DFT results

crystal	system	theory	remark	²⁹Si Fermi contact term [MHz]	anisotropic part b of the silicon-29 hyperfine interaction (where A∥ = a + 2b) [MHz]
4H-silicon carbide	B_Si–F_C pair, 4H polytype, charge +1, spin 1/2, on the hexagonal site of Si and the quasi-cubic site of C, about C1 symmetry, nucleus: Si with 4 C at 1.88 to 1.89 Å, 2.89 Å from the atom with the most spin	HSE06	this charge is never the stable one; the isotropic part lacks core polarization	-31.4	-1.72
silicon	Co_i, charge 0, spin 1/2, about D3d symmetry, nucleus: Si with 4 Si at 2.33 to 2.36 Å, 4.49 Å from the atom with the most spin, mean of 6 alike	r2SCAN on HSE06 geometries	not HSE06's ground state; the isotropic part lacks core polarization	-2.70	-0.53